First-principles data

At the r²SCAN+rVV10 level, H2S on aminated m-HfO2(001) (3.8 bridging NH2 and 3.8 bridging OH per nm²) (coverage 0.95 × 10¹⁴ cm⁻², molecular state) (remark: the surface is metastable, as it has a lower form) shows a min. d(S–Hf), adsorbate S to surface Hf of 3.07 Å, a length of the shortest S-H···O H-bond, measured from the adsorbate H atom to the acceptor of 1.89 Å and a largest change in S–H bond distance upon adsorption of 0.029 Å.